Computed values

Formula	Space group	Case	Theory	Remark	E<sub>a</sub> for diffusion, equilibrium c<sub>v</sub>, Mo-rich [eV]	E<sub>a</sub> for diffusion, equilibrium c<sub>v</sub>, Al-rich [eV]
Mo<sub>3</sub>Al	Pm-3n	vacancy-mediated migration of Y, on Mo's site, paired with a vacancy of Mo, rich limits set by the pure elements or spontaneous vacancies, ignoring other compounds	PBEsol on r2SCAN geometries	the same calculation in r2SCAN missed its lab check; diffusion in real samples may be far faster	6.29	5.98